DFT results

Boltzmann equation in PET-MAD, on a structure that the potential relaxed and DFT didn't run on ordered Sn0.5Ge0.5O2 in Cmmm, temperature: 300 finished: mean lattice thermal conductivity κL at 300 K (BTE, machine learning potential) = 31.73 W/m·K, κph at 300 K along the most thermally conductive direction, from the BTE using a machine learning potential (MLP) = 36.55 W/m·K, lattice contribution to the thermal conductivity at 300 K, minimized over direction (Boltzmann equation, ML interatomic potential) = 23.27 W/m·K, κL anisotropy (max/min) at 300 K from the phonon BTE with an ML potential = 1.57, average lattice thermal conductivity without isotope scattering at 300 K from the Boltzmann transport equation with a machine-learned interatomic potential = 33.04 W/m·K, phonon ⟨Γ/ω⟩ at 300 K (MLIP, BTE) = 1.07 %
Boltzmann equation in PET-MAD, on a structure that the potential relaxed and DFT didn't run on rutile SnO2, temperature: 300 finished: mean lattice thermal conductivity κL at 300 K (BTE, machine learning potential) = 44.92 W/m·K, κph at 300 K along the most thermally conductive direction, from the BTE using a machine learning potential (MLP) = 59.66 W/m·K, lattice contribution to the thermal conductivity at 300 K, minimized over direction (Boltzmann equation, ML interatomic potential) = 37.55 W/m·K, κL anisotropy (max/min) at 300 K from the phonon BTE with an ML potential = 1.59, average lattice thermal conductivity without isotope scattering at 300 K from the Boltzmann transport equation with a machine-learned interatomic potential = 47.64 W/m·K, phonon ⟨Γ/ω⟩ at 300 K (MLIP, BTE) = 0.70 % [measured: thermal conductivity 30.3 W/(m K) (ceramic, 311 K, 98% SnO2, bulk density 6.62 g/cm3)]
Boltzmann equation in PET-MAD, on a structure that the potential relaxed and DFT didn't run on Li2BeSiS4 in Pc, temperature: 300 finished: mean lattice thermal conductivity κL at 300 K (BTE, machine learning potential) = 11.84 W/m·K, κph at 300 K along the most thermally conductive direction, from the BTE using a machine learning potential (MLP) = 12.37 W/m·K, lattice contribution to the thermal conductivity at 300 K, minimized over direction (Boltzmann equation, ML interatomic potential) = 11.51 W/m·K, κL anisotropy (max/min) at 300 K from the phonon BTE with an ML potential = 1.07, average lattice thermal conductivity without isotope scattering at 300 K from the Boltzmann transport equation with a machine-learned interatomic potential = 11.99 W/m·K, phonon ⟨Γ/ω⟩ at 300 K (MLIP, BTE) = 0.89 %
Boltzmann equation in PET-OMat, on a structure that the potential relaxed and DFT didn't run on Mg3CoO4 in R-3m, temperature: 300 finished: mean lattice thermal conductivity κL at 300 K (BTE, machine learning potential) = 16.23 W/m·K, κph at 300 K along the most thermally conductive direction, from the BTE using a machine learning potential (MLP) = 19.24 W/m·K, lattice contribution to the thermal conductivity at 300 K, minimized over direction (Boltzmann equation, ML interatomic potential) = 10.20 W/m·K, κL anisotropy (max/min) at 300 K from the phonon BTE with an ML potential = 1.89, average lattice thermal conductivity without isotope scattering at 300 K from the Boltzmann transport equation with a machine-learned interatomic potential = 17.04 W/m·K, phonon ⟨Γ/ω⟩ at 300 K (MLIP, BTE) = 1.20 %
Boltzmann equation in PET-MAD, on a structure that the potential relaxed and DFT didn't run on HfGeO4 in I4_1/amd, temperature: 300 finished: mean lattice thermal conductivity κL at 300 K (BTE, machine learning potential) = 13.92 W/m·K, κph at 300 K along the most thermally conductive direction, from the BTE using a machine learning potential (MLP) = 16.57 W/m·K, lattice contribution to the thermal conductivity at 300 K, minimized over direction (Boltzmann equation, ML interatomic potential) = 12.60 W/m·K, κL anisotropy (max/min) at 300 K from the phonon BTE with an ML potential = 1.32, average lattice thermal conductivity without isotope scattering at 300 K from the Boltzmann transport equation with a machine-learned interatomic potential = 14.04 W/m·K, phonon ⟨Γ/ω⟩ at 300 K (MLIP, BTE) = 1.28 %
Boltzmann equation in PET-MAD, on a structure that the potential relaxed and DFT didn't run on BeAl2O4 in Fd-3m, temperature: 300 finished: mean lattice thermal conductivity κL at 300 K (BTE, machine learning potential) = 41.67 W/m·K, κph at 300 K along the most thermally conductive direction, from the BTE using a machine learning potential (MLP) = 41.67 W/m·K, lattice contribution to the thermal conductivity at 300 K, minimized over direction (Boltzmann equation, ML interatomic potential) = 41.67 W/m·K, κL anisotropy (max/min) at 300 K from the phonon BTE with an ML potential = 1.00, average lattice thermal conductivity without isotope scattering at 300 K from the Boltzmann transport equation with a machine-learned interatomic potential = 41.77 W/m·K, phonon ⟨Γ/ω⟩ at 300 K (MLIP, BTE) = 0.49 % [measured: BeAl2O4 (Pnma): thermal conductivity 23 W/(m K) (single crystal, undoped)]
Boltzmann equation in PET-MAD, on a structure that the potential relaxed and DFT didn't run on InAs in Pa-3, temperature: 300, grain: 50 finished: mean lattice thermal conductivity κL at 300 K (BTE, machine learning potential) = 10.98 W/m·K, κph at 300 K along the most thermally conductive direction, from the BTE using a machine learning potential (MLP) = 10.98 W/m·K, lattice contribution to the thermal conductivity at 300 K, minimized over direction (Boltzmann equation, ML interatomic potential) = 10.98 W/m·K, κL anisotropy (max/min) at 300 K from the phonon BTE with an ML potential = 1.00, average lattice thermal conductivity without isotope scattering at 300 K from the Boltzmann transport equation with a machine-learned interatomic potential = 10.99 W/m·K, phonon ⟨Γ/ω⟩ at 300 K (MLIP, BTE) = 1.29 % [measured: InAs (zincblende, F-43m): thermal conductivity 0.26 W/(cm K)]
Boltzmann equation in PET-MAD, on a structure that the potential relaxed and DFT didn't run on TcAlGe in P4/nmm, temperature: 300 finished: mean lattice thermal conductivity κL at 300 K (BTE, machine learning potential) = 15.41 W/m·K, κph at 300 K along the most thermally conductive direction, from the BTE using a machine learning potential (MLP) = 17.37 W/m·K, lattice contribution to the thermal conductivity at 300 K, minimized over direction (Boltzmann equation, ML interatomic potential) = 11.49 W/m·K, κL anisotropy (max/min) at 300 K from the phonon BTE with an ML potential = 1.51, average lattice thermal conductivity without isotope scattering at 300 K from the Boltzmann transport equation with a machine-learned interatomic potential = 16.11 W/m·K, phonon ⟨Γ/ω⟩ at 300 K (MLIP, BTE) = 0.72 %
Boltzmann equation in PET-MAD, on a structure that the potential relaxed and DFT didn't run on AlF3 in Fd-3m, temperature: 300 finished: mean lattice thermal conductivity κL at 300 K (BTE, machine learning potential) = 13.43 W/m·K, κph at 300 K along the most thermally conductive direction, from the BTE using a machine learning potential (MLP) = 13.43 W/m·K, lattice contribution to the thermal conductivity at 300 K, minimized over direction (Boltzmann equation, ML interatomic potential) = 13.43 W/m·K, κL anisotropy (max/min) at 300 K from the phonon BTE with an ML potential = 1.00, average lattice thermal conductivity without isotope scattering at 300 K from the Boltzmann transport equation with a machine-learned interatomic potential = 13.43 W/m·K, phonon ⟨Γ/ω⟩ at 300 K (MLIP, BTE) = 1.04 % [measured: AlF3 (phase not stated): thermal conductivity 0.31 W/(m K) (cross-plane, 0.194-0.544 um film on sapphire)]
Boltzmann equation in PET-MAD, on a structure that the potential relaxed and DFT didn't run on LiBSe2 in P-4m2, temperature: 300, grain: 20 finished: mean lattice thermal conductivity κL at 300 K (BTE, machine learning potential) = 36.26 W/m·K, κph at 300 K along the most thermally conductive direction, from the BTE using a machine learning potential (MLP) = 45.90 W/m·K, lattice contribution to the thermal conductivity at 300 K, minimized over direction (Boltzmann equation, ML interatomic potential) = 16.98 W/m·K, κL anisotropy (max/min) at 300 K from the phonon BTE with an ML potential = 2.70, average lattice thermal conductivity without isotope scattering at 300 K from the Boltzmann transport equation with a machine-learned interatomic potential = 41.42 W/m·K, phonon ⟨Γ/ω⟩ at 300 K (MLIP, BTE) = 0.60 %
Boltzmann equation in PET-MAD, on a structure that the potential relaxed and DFT didn't run on Ba7Ru2O12 in P21212, temperature: 300 finished: mean lattice thermal conductivity κL at 300 K (BTE, machine learning potential) = 0.68 W/m·K, κph at 300 K along the most thermally conductive direction, from the BTE using a machine learning potential (MLP) = 0.76 W/m·K, lattice contribution to the thermal conductivity at 300 K, minimized over direction (Boltzmann equation, ML interatomic potential) = 0.58 W/m·K, κL anisotropy (max/min) at 300 K from the phonon BTE with an ML potential = 1.30, average lattice thermal conductivity without isotope scattering at 300 K from the Boltzmann transport equation with a machine-learned interatomic potential = 0.68 W/m·K, phonon ⟨Γ/ω⟩ at 300 K (MLIP, BTE) = 4.48 %
Boltzmann equation in PET-MAD, on a structure that the potential relaxed and DFT didn't run on Rb3CuSiTe4 in Cm, temperature: 300 finished: mean lattice thermal conductivity κL at 300 K (BTE, machine learning potential) = 0.34 W/m·K, κph at 300 K along the most thermally conductive direction, from the BTE using a machine learning potential (MLP) = 0.43 W/m·K, lattice contribution to the thermal conductivity at 300 K, minimized over direction (Boltzmann equation, ML interatomic potential) = 0.27 W/m·K, κL anisotropy (max/min) at 300 K from the phonon BTE with an ML potential = 1.64, average lattice thermal conductivity without isotope scattering at 300 K from the Boltzmann transport equation with a machine-learned interatomic potential = 0.35 W/m·K, phonon ⟨Γ/ω⟩ at 300 K (MLIP, BTE) = 5.73 %
Boltzmann equation in PET-OMat, on a structure that the potential relaxed and DFT didn't run on Zn2SeO4 in P2_13, temperature: 300 finished: mean lattice thermal conductivity κL at 300 K (BTE, machine learning potential) = 1.59 W/m·K, κph at 300 K along the most thermally conductive direction, from the BTE using a machine learning potential (MLP) = 1.59 W/m·K, lattice contribution to the thermal conductivity at 300 K, minimized over direction (Boltzmann equation, ML interatomic potential) = 1.59 W/m·K, κL anisotropy (max/min) at 300 K from the phonon BTE with an ML potential = 1.00, average lattice thermal conductivity without isotope scattering at 300 K from the Boltzmann transport equation with a machine-learned interatomic potential = 1.60 W/m·K, phonon ⟨Γ/ω⟩ at 300 K (MLIP, BTE) = 5.43 %
Boltzmann equation in PET-MAD, on a structure that the potential relaxed and DFT didn't run on OsSe2 in Pa-3, temperature: 300 finished: mean lattice thermal conductivity κL at 300 K (BTE, machine learning potential) = 20.72 W/m·K, κph at 300 K along the most thermally conductive direction, from the BTE using a machine learning potential (MLP) = 20.72 W/m·K, lattice contribution to the thermal conductivity at 300 K, minimized over direction (Boltzmann equation, ML interatomic potential) = 20.72 W/m·K, κL anisotropy (max/min) at 300 K from the phonon BTE with an ML potential = 1.00, average lattice thermal conductivity without isotope scattering at 300 K from the Boltzmann transport equation with a machine-learned interatomic potential = 22.23 W/m·K, phonon ⟨Γ/ω⟩ at 300 K (MLIP, BTE) = 0.30 %
Boltzmann equation in PET-OMat, on a structure that the potential relaxed and DFT didn't run on CuRhO2 in R-3m, temperature: 300 finished: mean lattice thermal conductivity κL at 300 K (BTE, machine learning potential) = 27.53 W/m·K, κph at 300 K along the most thermally conductive direction, from the BTE using a machine learning potential (MLP) = 28.06 W/m·K, lattice contribution to the thermal conductivity at 300 K, minimized over direction (Boltzmann equation, ML interatomic potential) = 26.46 W/m·K, κL anisotropy (max/min) at 300 K from the phonon BTE with an ML potential = 1.06, average lattice thermal conductivity without isotope scattering at 300 K from the Boltzmann transport equation with a machine-learned interatomic potential = 27.86 W/m·K, phonon ⟨Γ/ω⟩ at 300 K (MLIP, BTE) = 7.18 %
Boltzmann equation in PET-MAD, on a structure that the potential relaxed and DFT didn't run on KAuO2 in Pmmm, temperature: 300 finished: mean lattice thermal conductivity κL at 300 K (BTE, machine learning potential) = 10.52 W/m·K, κph at 300 K along the most thermally conductive direction, from the BTE using a machine learning potential (MLP) = 26.58 W/m·K, lattice contribution to the thermal conductivity at 300 K, minimized over direction (Boltzmann equation, ML interatomic potential) = 2.28 W/m·K, κL anisotropy (max/min) at 300 K from the phonon BTE with an ML potential = 11.67, average lattice thermal conductivity without isotope scattering at 300 K from the Boltzmann transport equation with a machine-learned interatomic potential = 10.57 W/m·K, phonon ⟨Γ/ω⟩ at 300 K (MLIP, BTE) = 2.28 %
Boltzmann equation in PET-MAD, on a structure that the potential relaxed and DFT didn't run on Ba2Sr2AlAsO8 in Pc, temperature: 300 finished: mean lattice thermal conductivity κL at 300 K (BTE, machine learning potential) = 0.86 W/m·K, κph at 300 K along the most thermally conductive direction, from the BTE using a machine learning potential (MLP) = 0.92 W/m·K, lattice contribution to the thermal conductivity at 300 K, minimized over direction (Boltzmann equation, ML interatomic potential) = 0.76 W/m·K, κL anisotropy (max/min) at 300 K from the phonon BTE with an ML potential = 1.22, average lattice thermal conductivity without isotope scattering at 300 K from the Boltzmann transport equation with a machine-learned interatomic potential = 0.86 W/m·K, phonon ⟨Γ/ω⟩ at 300 K (MLIP, BTE) = 5.25 %
Boltzmann equation in PET-MAD, on a structure that the potential relaxed and DFT didn't run on TaSbO5 in Cc, temperature: 300 finished: mean lattice thermal conductivity κL at 300 K (BTE, machine learning potential) = 13.54 W/m·K, κph at 300 K along the most thermally conductive direction, from the BTE using a machine learning potential (MLP) = 17.29 W/m·K, lattice contribution to the thermal conductivity at 300 K, minimized over direction (Boltzmann equation, ML interatomic potential) = 10.29 W/m·K, κL anisotropy (max/min) at 300 K from the phonon BTE with an ML potential = 1.68, average lattice thermal conductivity without isotope scattering at 300 K from the Boltzmann transport equation with a machine-learned interatomic potential = 13.56 W/m·K, phonon ⟨Γ/ω⟩ at 300 K (MLIP, BTE) = 1.20 %
Boltzmann equation in PET-MAD, on a structure that the potential relaxed and DFT didn't run on Cs2Rb3SiBiAs2 in P2_1/m, temperature: 300 finished: mean lattice thermal conductivity κL at 300 K (BTE, machine learning potential) = 0.39 W/m·K, κph at 300 K along the most thermally conductive direction, from the BTE using a machine learning potential (MLP) = 0.47 W/m·K, lattice contribution to the thermal conductivity at 300 K, minimized over direction (Boltzmann equation, ML interatomic potential) = 0.32 W/m·K, κL anisotropy (max/min) at 300 K from the phonon BTE with an ML potential = 1.49, average lattice thermal conductivity without isotope scattering at 300 K from the Boltzmann transport equation with a machine-learned interatomic potential = 0.39 W/m·K, phonon ⟨Γ/ω⟩ at 300 K (MLIP, BTE) = 3.90 %
Boltzmann equation in PET-MAD, on a structure that the potential relaxed and DFT didn't run on RaMg2P2 in P-3m1, temperature: 300, grain: 50 finished: mean lattice thermal conductivity κL at 300 K (BTE, machine learning potential) = 4.17 W/m·K, κph at 300 K along the most thermally conductive direction, from the BTE using a machine learning potential (MLP) = 4.98 W/m·K, lattice contribution to the thermal conductivity at 300 K, minimized over direction (Boltzmann equation, ML interatomic potential) = 2.55 W/m·K, κL anisotropy (max/min) at 300 K from the phonon BTE with an ML potential = 1.95, average lattice thermal conductivity without isotope scattering at 300 K from the Boltzmann transport equation with a machine-learned interatomic potential = 4.23 W/m·K, phonon ⟨Γ/ω⟩ at 300 K (MLIP, BTE) = 2.19 %
Boltzmann equation in PET-OMat, on a structure that the potential relaxed and DFT didn't run on Mg4NiO5 in I4/mmm, temperature: 300, grain: 20 finished: mean lattice thermal conductivity κL at 300 K (BTE, machine learning potential) = 21.33 W/m·K, κph at 300 K along the most thermally conductive direction, from the BTE using a machine learning potential (MLP) = 23.68 W/m·K, lattice contribution to the thermal conductivity at 300 K, minimized over direction (Boltzmann equation, ML interatomic potential) = 16.65 W/m·K, κL anisotropy (max/min) at 300 K from the phonon BTE with an ML potential = 1.42, average lattice thermal conductivity without isotope scattering at 300 K from the Boltzmann transport equation with a machine-learned interatomic potential = 22.58 W/m·K, phonon ⟨Γ/ω⟩ at 300 K (MLIP, BTE) = 1.15 %
Boltzmann equation in PET-MAD, on a structure that the potential relaxed and DFT didn't run on AgBe2AlTe4 in I-42m, temperature: 300 finished: mean lattice thermal conductivity κL at 300 K (BTE, machine learning potential) = 6.65 W/m·K, κph at 300 K along the most thermally conductive direction, from the BTE using a machine learning potential (MLP) = 6.98 W/m·K, lattice contribution to the thermal conductivity at 300 K, minimized over direction (Boltzmann equation, ML interatomic potential) = 5.99 W/m·K, κL anisotropy (max/min) at 300 K from the phonon BTE with an ML potential = 1.16, average lattice thermal conductivity without isotope scattering at 300 K from the Boltzmann transport equation with a machine-learned interatomic potential = 6.82 W/m·K, phonon ⟨Γ/ω⟩ at 300 K (MLIP, BTE) = 1.04 %
Boltzmann equation in PET-MAD, on a structure that the potential relaxed and DFT didn't run on CsCuO in I4_1/acd, temperature: 300 finished: mean lattice thermal conductivity κL at 300 K (BTE, machine learning potential) = 0.61 W/m·K, κph at 300 K along the most thermally conductive direction, from the BTE using a machine learning potential (MLP) = 0.75 W/m·K, lattice contribution to the thermal conductivity at 300 K, minimized over direction (Boltzmann equation, ML interatomic potential) = 0.54 W/m·K, κL anisotropy (max/min) at 300 K from the phonon BTE with an ML potential = 1.37, average lattice thermal conductivity without isotope scattering at 300 K from the Boltzmann transport equation with a machine-learned interatomic potential = 0.61 W/m·K, phonon ⟨Γ/ω⟩ at 300 K (MLIP, BTE) = 5.77 %
Boltzmann equation in PET-MAD, on a structure that the potential relaxed and DFT didn't run on Ag2Ba3Te7 in P63/mcm, temperature: 300 finished: mean lattice thermal conductivity κL at 300 K (BTE, machine learning potential) = 0.43 W/m·K, κph at 300 K along the most thermally conductive direction, from the BTE using a machine learning potential (MLP) = 0.59 W/m·K, lattice contribution to the thermal conductivity at 300 K, minimized over direction (Boltzmann equation, ML interatomic potential) = 0.36 W/m·K, κL anisotropy (max/min) at 300 K from the phonon BTE with an ML potential = 1.66, average lattice thermal conductivity without isotope scattering at 300 K from the Boltzmann transport equation with a machine-learned interatomic potential = 0.44 W/m·K, phonon ⟨Γ/ω⟩ at 300 K (MLIP, BTE) = 5.09 %